Within DFT (r2SCAN), orthorhombic Au<sub>2</sub>Ca<sub>2</sub>Sn (Immm, No. 71) is found to have a resistivity–mean free path product along the worst axis of 63.1 ×10⁻¹⁶ Ω m².
tetragonal Hf<sub>4</sub>N<sub>4</sub>Ti (I4/m, No. 87) was studied in DFT (r2SCAN), where its resistivity–mean free path product along the worst axis equals 23.9 ×10⁻¹⁶ Ω m² and its spin polarization of the current equals -12 %.
Fe5Pt6Zn (C2/m) was studied in DFT (r2SCAN), where its resistivity–mean free path product along the worst axis equals 17.5 ×10⁻¹⁶ Ω m² and its spin polarization of the current equals 75 %.
tetragonal Se<sub>3</sub>Ta<sub>10</sub>Te (P4mm, No. 99) was studied in r2SCAN+rVV10, where its resistivity–mean free path product along the worst axis equals 99.8 ×10⁻¹⁶ Ω m².
orthorhombic Ag<sub>2</sub>Au<sub>3</sub>Ba<sub>8</sub> (Cmmm, No. 65) was studied in DFT (r2SCAN), where its resistivity–mean free path product along the worst axis equals 32.6 ×10⁻¹⁶ Ω m².
hexagonal Cu<sub>3</sub>GeMg<sub>2</sub> (P6<sub>3</sub>/mmc, No. 194) was studied in DFT (r2SCAN), where its resistivity–mean free path product along the worst axis equals 21.6 ×10⁻¹⁶ Ω m².
orthorhombic AlCuZn<sub>4</sub> (Fmmm, No. 69) was studied in DFT (r2SCAN), where its resistivity–mean free path product along the worst axis equals 16.0 ×10⁻¹⁶ Ω m².
Within DFT (r2SCAN), Nb6WFe (I4/mmm) is found to have a resistivity–mean free path product along the worst axis of 14.4 ×10⁻¹⁶ Ω m².
hexagonal Ge<sub>4</sub>Rh<sub>6</sub>Sc (P-6m2, No. 187) was studied in DFT (r2SCAN), where its resistivity–mean free path product along the worst axis equals 26.7 ×10⁻¹⁶ Ω m².
Within r2SCAN+rVV10, Rb2LaPaS4 (P2/m) is found to have a resistivity–mean free path product along the worst axis of 593 ×10⁻¹⁶ Ω m².
Within DFT (r2SCAN), hexagonal HfNi<sub>2</sub>Zn (P6<sub>3</sub>/mmc, No. 194) is found to have a resistivity–mean free path product along the worst axis of 12.3 ×10⁻¹⁶ Ω m².
tetragonal Ga<sub>2</sub>Pd<sub>9</sub>Sr (I4<sub>1</sub>/amd, No. 141) was studied in DFT (r2SCAN), where its resistivity–mean free path product along the worst axis equals 19.5 ×10⁻¹⁶ Ω m².
monoclinic C<sub>3</sub>Cr<sub>2</sub>Sc<sub>2</sub> (C2/m, No. 12) was studied in DFT (r2SCAN), where its resistivity–mean free path product along the worst axis equals 59.0 ×10⁻¹⁶ Ω m².
tetragonal GeLa<sub>2</sub>Pt<sub>4</sub>Sn<sub>3</sub> (P-4m2, No. 115) was studied in DFT (r2SCAN), where its resistivity–mean free path product along the worst axis equals 44.2 ×10⁻¹⁶ Ω m².
tetragonal CuMoTi<sub>4</sub> (P4/mmm, No. 123) was studied in DFT (r2SCAN), where its resistivity–mean free path product along the worst axis equals 17.6 ×10⁻¹⁶ Ω m² and its spin polarization of the current equals -1 %.
Within DFT (r2SCAN), hexagonal Al<sub>3</sub>La<sub>2</sub>Mg (P6<sub>3</sub>/mmc, No. 194) is found to have a resistivity–mean free path product along the worst axis of 27.6 ×10⁻¹⁶ Ω m².